Computed values

DFT (PBEsol) predicts that GaAl3P4 [Pmm2, #25] ((100) in-plane biaxial strain of -1.5%) (remark: doubtful) has a static k value of 11.0.
DFT (PBEsol) predicts that Al6SbAs5 [R3, #146] has a harmonic average of the effective mass of holes over crystal directions of 0.272 m_0, a G_VRH of 35.86 GPa, a Hill-averaged Young's modulus of 91.51 GPa, an elastic stiffness c11 of 121.0 GPa and an elastic stiffness c12 of 47.44 GPa.